DFT results

DFT-r2SCAN run on MgZnO2 (space group Pmc21), substitutional iridium impurity at the zinc site (Ir_Zn), atomically ordered alloy finished: d_min(Ir–O), q = 0 = 2.06 angstrom, off-centre displacement of the Ir atom at charge 0 = 0.27 angstrom